Computed values

Ag2RhCu (P4mm); PET-OMat-S (machine-learned potential); formation energy per atom: 0.13 eV per atom
ordered In0.5Ga0.5As0.5Sb0.5 (P-4m2, tetragonal); SOGGA11-X; calculated lowest direct bandgap: 1.640 eV